Q: What does vdW-DF-cx give for Pt5Mo3 in Cmmm (remark: doubtful: it includes the strain energy of another functional's geometry)?
A: The heat of formation is -0.23 eV per atom.